DFT results

| Formula | Space group | System | Functional | Remark | Result |
|---|---|---|---|---|---|
| Ta5W4Al | P4/mmm | (110) surface, 9.2 Å film | GGA-PBEsol | doubtful | DOS within ~0.2 eV of EF 0.733 states/eV per atom |
| BaIr2As2(101) surface | I4/mmm, #139 | d_slab = 15.4 Å | r²SCAN | - | average nearest-neighbour interatomic distance 2.587 Å; distance between the top and bottom atomic planes of the slab 14.66 Å; closest atom–atom distance 2.341 Å |
| V7Cr | I4/mmm, #139 | - | r²SCAN+rVV10 | - | calculated band gap 0.0 eV |
| CuGe2P3(100) surface | Imm2, #44 | d_slab = 7.6 Å | SevenNet-l3i5 (machine-learned potential) | - | surface energy σ 0.6 J/m² |